With SCAN, we obtain for RbBe$_4$As$_3$ (P4/mmm, #123) (on the lattice of KBe4As3) a calculated E$_{gap}$ of 0.8 eV.